{"formula": "NbNi3", "sg": "P63/mmc, No. 194", "case": "(0001) surface, 4.3 Å film", "xc": "DFT-HSE06", "vacuum work function [eV]": 4.82}